Calculated properties

Within DFT-PBEsol, Sc₂AsN (space group #8) is found to have a direction-averaged hole mass mh (harmonic mean) of 0.482 m0.
scandium tantalate (ScTaO₄) (space group #119) (-1.5% [100] uniaxial strain) was studied in GLLB-SC, where its direction-averaged hole mass mh (harmonic mean) equals 2.404 m0.
An isolated sheet of As₂SeS₂ (biaxial strain ε∥ = +1%) was studied in DFT-PBE, where its direction-averaged hole mass mh (harmonic mean) equals 0.946 m0, its strain energy Es equals 0.676 meV per atom and its mean normal membrane stress (tension positive) equals 0.222 N/m.
Within DFT (LDA), SbSI (space group Pnma) (+2.25% uniaxial strain along [001]) is found to have a direction-averaged hole mass mh (harmonic mean) of 0.544 m0.
Within LDA+U, the lead hafnium titanium oxide Pb₂HfTiO₆ (space group #225) is found to have a direction-averaged hole mass mh (harmonic mean) of 0.446 m0.
Within SCAN, NaLiB2O4 (space group I-4) (-3.6% uniaxial strain along [110]) (remark: doubtful) is found to have a direction-averaged hole mass mh (harmonic mean) of 4.000 m0.
Within MS2, ordered AlP₀.₅As₀.₅ (space group #160) is found to have a direction-averaged hole mass mh (harmonic mean) of 0.327 m0.
Within DFT-PBE, ZnV2O6 (space group C2/m) (remark: doubtful) is found to have a direction-averaged hole mass mh (harmonic mean) of 2.523 m0.
Within DFT-PBEsol, LaLuO3 (space group R-3c) (at 8 GPa) is found to have a direction-averaged hole mass mh (harmonic mean) of 0.928 m0.
Within DFT-PBEsol, K6Si2O7 (space group P21/c) (+2.4% uniaxial strain along [010]) (remark: doubtful) is found to have a direction-averaged hole mass mh (harmonic mean) of 7.804 m0.
lanthanum yttrium oxide (LaYO₃) (space group #156) (-1.5% [11̄00] uniaxial strain) was studied in DFT-PBE (remark: doubtful), where its direction-averaged hole mass mh (harmonic mean) equals 1.172 m0.
Within r²SCAN+rVV10, GaB2N3 (space group Fmm2) is found to have a direction-averaged hole mass mh (harmonic mean) of 1.094 m0.
Within DFT-PBEsol, MgZn4SSe4 (space group Imm2) is found to have a direction-averaged hole mass mh (harmonic mean) of 0.305 m0.
ordered Sr₀.₅Ca₀.₅O (space group #187) (+2% strain along [11̄00], no Poisson relaxation) was studied in DFT-PBE, where its direction-averaged hole mass mh (harmonic mean) equals 0.816 m0.
Within DFT-PBEsol, the zinc hafnium fluoride ZnHfF₆ (space group #225) (remark: doubtful) is found to have a direction-averaged hole mass mh (harmonic mean) of 1.176 m0.
Within r²SCAN+rVV10, Mg₃H₄O₅ (space group #164) (-1% [11̄00] uniaxial strain) is found to have a direction-averaged hole mass mh (harmonic mean) of 1.328 m0.